Mg substituting for Co at the coincidence interface of Si-terminated CoSi2(111) with N-terminated WC-type TaN(0001), substituting for Co 0.6 Å from the interface plane, one solute atom per 0.86 nm², matched at 7:12 surface cells, rotated by 10.9°, TaN strained by -2.2% and -2.2% by r2SCAN meta-GGA (remark: not checked against measurements; an idealized interface, with no sites tried inside the TaN; may depend strongly on the coverage; a lower structure may exist; the clean interface may be only metastable) → segregation energy from its most stable form, off the lattice sites beside an empty Co site, in bulk CoSi2 (negative if bound) -3.02 eV